{"formula": "Ni4InSn6", "sg": "I-42m, No. 121", "xc": "BEEF-vdW", "electronic DOS in a window of about ±0.4 eV centered on the Fermi energy [states/eV per atom]": 0.519}
{"formula": "HgSbP", "sg": "P3m1, No. 156", "case": "S dopant on a P site (S_P), 1 in 24", "xc": "GAM", "electronic DOS in a window of about ±0.4 eV centered on the Fermi energy [states/eV per atom]": 0.298}
{"formula": "FeCoNi4S8", "sg": "I-4m2, No. 119", "case": "Bi dopant on a S site (Bi_S) (next to 1 Co and 3 Ni), 1 in 16", "xc": "LDA", "electronic DOS in a window of about ±0.4 eV centered on the Fermi energy [states/eV per atom]": 0.574}
{"formula": "Ni6InSb", "sg": "P-6m2, No. 187", "case": "neutral H interstitial (H_i), 24-atom cell", "xc": "r²SCAN", "electronic DOS in a window of about ±0.4 eV centered on the Fermi energy [states/eV per atom]": 0.771}
{"formula": "PtNiCu2", "sg": "I-4m2, No. 119", "case": "neutral Cu vacancy (V_Cu) (site 1 of 2), 32-atom cell", "xc": "GGA-PBEsol", "electronic DOS in a window of about ±0.4 eV centered on the Fermi energy [states/eV per atom]": 1.189, "DOS spin polarization near E_F [%]": -16.69, "total spin magnetic moment of the cell [μB]": 2.887, "maximum spin magnetic moment on a single atom [μB]": 0.342}
{"formula": "Ti6NbMoC4", "sg": "R3m", "case": "neutral Ti vacancy (site 2 of 2), 24-atom cell", "xc": "r²SCAN", "electronic DOS in a window of about ±0.4 eV centered on the Fermi energy [states/eV per atom]": 0.607}
{"formula": "BaPd2Al9", "sg": "P6/mmm, No. 191", "case": "neutral Al vacancy (V_Al) (2-fold site), 24-atom cell", "xc": "TM", "electronic DOS in a window of about ±0.4 eV centered on the Fermi energy [states/eV per atom]": 0.265}
{"formula": "Li2NiCu9", "sg": "P-3m1, No. 164", "xc": "GAM", "electronic DOS in a window of about ±0.4 eV centered on the Fermi energy [states/eV per atom]": 0.372, "excess enthalpy over a mechanical mixture of Pm-3m LiCu3 and Pm-3m NiCu3 [meV/atom]": -5.918}
{"formula": "WMo", "sg": "R3", "case": "neutral O interstitial, 32-atom cell", "xc": "MS0", "electronic DOS in a window of about ±0.4 eV centered on the Fermi energy [states/eV per atom]": 0.554}
{"formula": "trichromium silicide", "sg": "Pm-3n, No. 223", "case": "Ta dopant on a Cr site (Ta_Cr), 1 in 24", "xc": "LDA", "electronic DOS in a window of about ±0.4 eV centered on the Fermi energy [states/eV per atom]": 0.687}
{"formula": "Ta2WVS8", "sg": "P3m1, No. 156", "case": "neutral vanadium antisite on the Ta site (site 1 of 2), 36-atom cell", "xc": "N12", "electronic DOS in a window of about ±0.4 eV centered on the Fermi energy [states/eV per atom]": 0.484, "DOS spin polarization near E_F [%]": -8.95, "total spin magnetic moment of the cell [μB]": 2.865, "maximum spin magnetic moment on a single atom [μB]": 0.791}
{"formula": "Au2Ag8Zn", "sg": "C2/m, No. 12", "xc": "LDA", "electronic DOS in a window of about ±0.4 eV centered on the Fermi energy [states/eV per atom]": 0.262}